Computed values

near-interface oxygen vacancy in a-Al2O3/a-InGa3Zn2O8 (z = 2.0 Å into amorphous Al2O3, with z = 0 at interface 1) was studied in TASK (remark: one site in one model; includes a wider rearrangement of the stack; an unsure charge correction; a lower structure may be missing; the same calculation in HSE06 missed its lab check), where its transition level above valence band of amorphous InGa3Zn2O8 (+2/0) equals 2.54 eV. an O vacancy with added N near the interface of amorphous HfO2 on amorphous InGa3Zn2O8 (2.0 Å into the amorphous HfO2 from interface 1) was studied in HSE06 (remark: one site in one model; includes a wider rearrangement of the stack; this method missed its lab check), where its transition level above valence band of amorphous InGa3Zn2O8 (+4/-1) equals 2.79 eV.